Computed values

When a C atom (bonded to 3 H and C; C-C 1.53 Å) of intact adsorbed SiMe3(NEt2) on Ru(0001) with one hcp-bound O atom per four top-layer Ru atoms (2×2 periodicity) (at a coverage of 0.99/nm²) is calculated with r2SCAN on r2SCAN+rVV10 geometries, the ground-state q_Bader(C) is -0.02 e, the net Bader charge of the core-ionized carbon atom, core-hole charge included is -1.11 e and the core-hole-induced increase in the adsorbate's Bader electron count (overestimates CT) is 0.36.
We ran r2SCAN+rVV10//rev-vdW-DF2 on the reaction SiH2N(C(CH3)(NCH(CH3)2))(CH(CH3)2)* → iPr-amd* + SiH2* on Ni/Si-terminated NiSi(010) (axes b < a < c) (iPr-amd: N,N'-diisopropylacetamidinate) (remark: not checked against measurements) and found that its reaction energy for separately adsorbed reactants and products is -0.78 eV.
When CHCHCCH* → CHCHC* + CH* on Rh(111) is calculated with optB88-vdW//rev-vdW-DF2 (remark: not checked against measurements), the reaction energy for separately adsorbed reactants and products is -0.07 eV.
We ran r2SCAN+rVV10 on a parallel-plate capacitor of wurtzite-type GaN(0001) with both Cu(111) plates grounded (8 cation layers thick, fcc Cu strained to match the film, abrupt interfaces, single domain) (remark: the same calculation in HSE06 missed its lab check; in GaN, electron barriers came out too high and hole barriers too low) and found that its n-type SBH (polarization away from the interface) is 1.07 eV, its Schottky barrier for electrons Φ_Bn (P toward the contact) is 1.17 eV, its hole SBH at the interface on the tail side of the polarization vector is 1.25 eV and its hole injection barrier at the electrode to which the polarization points is 1.15 eV.
When the MoO₂FI···AlFI₂ product complex formed by gas-phase ligand exchange between MoO₂F₂ and AlI₃ (multiplicity = 1) is calculated with ωB97M-V//ωB97X-D3(BJ) (remark: not checked against measurements), the enthalpy relative to the separated reactants at 298 K is -133.2 kJ mol⁻¹.
We ran r2SCAN-D4//ωB97X-D3(BJ) on the gas-phase dissociative electron attachment e⁻ + ZnCl2(py) → ZnCl2⁻ + pyridine (py: pyridine) (remark: not checked against measurements) and found that its thermodynamic threshold (T = 0 K) is -0.07 eV.
We ran transition-state theory on optB88-vdW//r2SCAN+rVV10 on tetraisopropoxohafnium adsorbed on a full inhibitor layer of butanethiol (bound by BuSH → C4H9S* + ½ H2; 6.1 per nm²), less one molecule per cell, on clean Cu(111) (simulation cell cross-section 1.48 nm²) (remark: not checked against measurements; with estimated vibrations) and found that its E_a(molecular desorption, 250 °C) in the Arrhenius rate law is 1.14 eV, its log10 k_des (k_des in s⁻¹) for desorption of the intact molecule at 150 °C is 6.2, its log10 k_des (k_des in s⁻¹) for desorption of the intact molecule at 250 °C is 8.9 and its log10 k_des (k_des in s⁻¹) for desorption of the intact molecule at 350 °C is 10.6.
We ran scalar-relativistic LDA on an isolated pair of neutral Sc and Ti atoms (lowest electronic state found, relative to the separate atoms) (remark: not checked against measurements) and found that its interatomic potential at 1.8 Å is -2.506 eV and its interatomic potential at 2 Å is -2.990 eV.
We ran r2SCAN with HSE06 band edges + a polaron self-interaction correction on Be incorporated on the Al sublattice in normal spinel MgAl₂O₄ (remark: the host's gap may be too narrow; this method missed its lab check) and found that its (0/-) thermodynamic transition level above the valence band edge is 2.33 eV and its (0/-) thermodynamic transition level below the conduction band edge is 4.85 eV.
We ran PW6B95-D3(BJ)//ωB97X-D3(BJ) on the gas-phase ligand exchange SiH2Cl2 + Zn(C2H5)2 → SiH2ClCH2CH3 + Zn(C2H5)Cl (remark: not checked against measurements) and found that its Δ_rH(298 K) is -83.7 kJ mol⁻¹.
When C incorporated on the O sublattice in β-Ga₂O₃ (C2/m, no. 12) (charge +4, on the O site with 3 Ga at 1.84 to 1.94 Å, atom: C with 3 O at 1.28 to 1.30 Å, part of the defect) is calculated with HSE06 ΔSCF on r2SCAN geometries (remark: such values missed their lab check), the C 1s core-level shift with respect to the carbon interstitial in the +4 charge state is -0.37 eV.
When S_N at the (0001) extrinsic stacking fault in GaN (P6₃mc, no. 186) (q = +1) is calculated with PBEsol on r2SCAN geometries (remark: not checked against measurements), the dopant segregation energy at the site closest to the fault plane, taken from the side of the polar fault with the lower dopant energy, negative values meaning segregation is favored is 0.146 eV and the dopant segregation energy at the most favorable site near the fault, taken from the side of the polar fault with the lower dopant energy, negative values meaning segregation is favored is -0.002 eV.
We ran r2SCAN+rVV10 on the 6-cation-layer brookite TiO₂(001) slab in vacuum (H₂O adsorbed on both surfaces at 3 per 50 Å² each, indexed to lattice parameters 9.2, 5.4 and 5.1 Å) (remark: the same calculation in HSE06 missed its lab check; sensitive to the arrangement of H; the k-mesh can miss a band edge) and found that its ionisation potential from the bulk valence band maximum averaged over the two faces is 6.91 eV.
We ran HSE06 hybrid DFT on N incorporated on the O sublattice complexed with a Cu interstitial defect in alpha-quartz SiO₂ (charge -1, spin 1/2, about C1 symmetry, nucleus: O with 2 Si at 1.60 to 1.65 Å, 3.37 Å from the atom with the most spin) (remark: this charge is never the stable one) and found that its ¹⁷O HFC principal value A_ii (lowest in magnitude) is -12.2 MHz, its intermediate-magnitude principal value of the ¹⁷O hyperfine tensor is -12.3 MHz, its largest-magnitude principal value of the ¹⁷O hyperfine tensor is -20.8 MHz and its core contribution to the ¹⁷O Fermi contact term is 1.82 MHz.
When an N dangling bond (backed by three Al) near the interface of Al₂O₃ on Al₀.₂₅Ga₀.₇₅N(0001) (1.1 Å into the Al0.25Ga0.75N from interface 2, the N face, (000-1), of Al0.25Ga0.75N against Al2O3, total charge 0, reaction: N• + H2 → N-H + H) is calculated with RPBE (remark: one path at one site in one model; the start was held apart, and is no minimum; the H2 is bound to the site; the released atom ends up bonded, not free; not checked against measurements), the energy change of the reaction (products minus reactants) is -0.60 eV.
When the gas-phase dissociative ionization e⁻ + IrCp(PH3) → IrCp + PH3⁺ + 2 e⁻ is calculated with PBE0-D3(BJ)//ωB97X-D3(BJ) (remark: not checked against measurements), the thermodynamic threshold (T = 0 K) is 12.18 eV.